First-principles data

pristine Ru(0001), reaction [S]* + HfCl4 → Cl* + [S]HfCl3* at a full inhibitor layer of benzenethiol (bound by PhSH → C6H5* + S* + ½ H2; 1.9 per nm²), slab cell with a surface area of 1.57 nm² by r²SCAN+rVV10 (remark: an unconfirmed saddle) → Bader atomic charge of the Ru atom taking part in the reaction, at the transition state 0.14 e, Bader atomic charge of the S atom taking part in the reaction, at the transition state -0.74 e, Bader atomic charge of the Hf atom taking part in the reaction, at the transition state 2.21 e, Bader atomic charge of the Cl atom taking part in the reaction, at the transition state -0.54 e